Computed values

Compound; Symmetry; Case; Theory; DOS within ~0.4 eV of EF [states/eV per atom]
ZrRhAl2; P4/mmm; -; HSE06 hybrid DFT; 0.442
GaIr3Y2; R-3m; point defect Ge_Ga, on 1 of 4 sublattice sites; mBEEF; 0.601
IrCr3; Pm-3n; -; optB88-vdW; 1.409
Nb2Ti3HfN6; P4/mmm; point defect Na_Hf, on 1 of 4 sublattice sites; HSE06 hybrid DFT; 0.308